Calculated properties

We ran optPBE-vdW on a Ni2Co3Fe2(11-20) slab [R3m] (slab thickness = 4.9 Å) and found that its density of electronic states g(E) within roughly 0.2 eV on either side of the Fermi level is 1.226 states/eV per atom, its DOS spin polarization near E_F is -68.99 % and its maximum site-projected spin moment is 2.942 μ_B.